Simulation summary

r²SCAN gives Co₄ThLa (No. 47) a density of 8.74 g/cm³, an energy above competing phases of 57 meV/atom, a cohesive energy of 4.83 eV/atom and a states at Fermi level of 0.66 per eV per atom. r²SCAN predicts that Sc5Si2Te2 (Cmce) has a density of 4.61 g/cm³, an energy above competing phases of 1 meV/atom, a cohesive energy of 4.84 eV/atom and a states at Fermi level of 0.61 per eV per atom. r²SCAN predicts that RhZr (No. 63) has a density of 8.92 g/cm³, an energy above competing phases of -80 meV/atom, a cohesive energy of 6.44 eV/atom and a states at Fermi level of 0.39 per eV per atom. r2SCAN+rVV10 predicts that Cs₂Te₃ (No. 36) has a density of 4.81 g/cm³, an energy above competing phases of -16 meV/atom and a cohesive energy of 2.72 eV/atom. r²SCAN gives Ir₄Mn (No. 87) a density of 19.52 g/cm³, an energy above competing phases of 7 meV/atom, a cohesive energy of 6.52 eV/atom and a states at Fermi level of 0.77 per eV per atom. GGA-PBEsol gives Sn₁₆Zn₁₅RuSb₃₂ (No. 81) a density of 5.76 g/cm³, an energy above competing phases of 40 meV/atom and a states at Fermi level of 0.09 per eV per atom. r²SCAN gives Al₆Zr₅ (No. 65) a density of 4.86 g/cm³, an energy above competing phases of 36 meV/atom, a cohesive energy of 5.07 eV/atom and a states at Fermi level of 0.39 per eV per atom. r²SCAN predicts that Nd3GdAl4O12 (Pm) has a density of 7.01 g/cm³ and an energy above competing phases of 4 meV/atom.